With r²SCAN ΔSCF, we obtain for Te-site F (F<sub>Te</sub>) in zincblende cadmium telluride [F-43m] (charge +1, atom: Cd with 3 Te at 2.76 Å, 4.1 Å from the defect) (remark: such values missed their lab check, which had only other elements) a core-level Cd 3d binding-energy shift (relative to the perfect crystal) of 0.72 eV, an initial-state part of the Cd 3d shift (relative to the perfect crystal) of 0.63 eV and a final-state (screening) part of the Cd 3d shift (relative to the perfect crystal) of 0.09 eV.